Simulation summary

Within r²SCAN+rVV10, In$_2$BrCl [#38] is found to have an E above hull of 11 meV atom⁻¹, a cohesive energy of 2.89 eV/atom and a density of 4.82 g cm⁻³.
Within r²SCAN with HSE06 band edges, interstitial Mg in columbite-type MgNb$_2$O$_6$ is found to have a ZPL position for hole capture by a center of charge +1 of 4.17 eV, a Franck–Condon shift for hole capture at charge +1 of 1.01 eV, a PL peak position for radiative hole capture by the +1 charge state of 3.16 eV and a PL band width W(300 K) for hole capture by the +1 state of 0.67 eV.
Within r²SCAN+rVV10, the (001) surface of CaN2F2 [C2/m] (ending in F over Ca and, on the other side, ending in N over N) is found to have a mean E$_{surf}$ of 0.074 J m-2, a cleavage energy of 9.2 meV Å⁻² and a half the trace of the mean surface stress tensor (tensile positive) of 0.0 N/m.
Within r²SCAN, the (001) surface of La3RuSi3 [C2/m] (ending in LaSi over La) is found to have an E$_{vac}$ − E$_F$ of 2.54 eV.
The (001) surface of AlSiP3 [Pnma] (ending in 2 P over P, from the bulk band edges) was studied in HSE06, where its CBM depth below vacuum equals 4.49 eV.
A (1 1 0)-oriented surface of YCo$_2$RhSi$_2$ [#74] (terminated by a half layer of Rh over Si) was studied in r²SCAN, where its mean in-plane tensile surface stress equals 2.0 N/m.
Within HSE06, a (0 1 1)-oriented surface of C$_{12}$H$_8$Ca$_2$O$_6$ [#14] (terminated by HO (out of CHO) over H (out of CH), Ca, O, HO, H and O, from the bulk band edges) is found to have a CBM depth below vacuum of 2.72 eV.
Within HSE06, interstitial Al in B-Ta2O5 [C2/c] is found to have a ZPL position for hole capture by a center of charge +2 of 4.17 eV, a Franck–Condon shift for hole capture at charge +2 of 0.84 eV, a ⟨ħω⟩ (h⁺ capture, initial q = +2) of 84 meV, a lower bound on the Huang–Rhys factor S for hole capture in charge state +2 of 9.9, a classical barrier for nonradiative hole capture in charge state +2 of 3.30 eV and a PL peak position for radiative hole capture by the +2 charge state of 3.33 eV.
Substitutional Se on the I site in ScI$_3$ [#148] was studied in r²SCAN+rVV10 with HSE06 band edges, where its unpaired electron count at charge +1 equals 0.00, its unpaired electron count at charge 0 equals 1 and its unpaired electron count at charge -1 equals 0.00.
Within r²SCAN, La and Sr on each other's sites in SrLa2WO7 [P21/c] (charge: 0) is found to have a swap energy ΔE$_{swap}$ for two nearby atoms of 0.69 eV.
A (1 1 0)-oriented surface of Mn$_3$InC [#221] (terminated by a half layer of Mn over MnInC) was studied in r²SCAN, where its vertical relaxation of surface manganese (negative towards the centre of the slab) equals -0.13 Å.
The (103) surface of LaOs2Si2 [I4/mmm] (ending in Os over Si) was studied in r²SCAN, where its surface formation energy equals 1.80 J m-2.
Within r²SCAN, a (0 1 1)-oriented surface of ScRuGa [#74] (terminated by a half layer of Sc over RuGa$_2$) is found to have an E$_{vac}$ − E$_F$ of 3.14 eV.
Within r²SCAN with HSE06 band edges, substitutional Mo on the Sb site in LiSbF$_6$ [#148] is found to have an unpaired electron count at charge +1 of 0.00, an unpaired electron count at charge 0 of 1 and an unpaired electron count at charge -1 of 2.
In vacancy in zinc-blende InP [F-43m] (in the growth that favours it most) was studied in r²SCAN+rVV10 with HSE06 band edges (remark: further charges may be stable), where its midgap formation energy equals 2.70 eV.
Within r²SCAN, a dilute B solute on Ge's site in BaNi2Ge2 [Pnma] is found to have a solution enthalpy at the solid solubility limit of 0.58 eV and a ΔV on adding the solute of -7.1 Å³ per solute atom.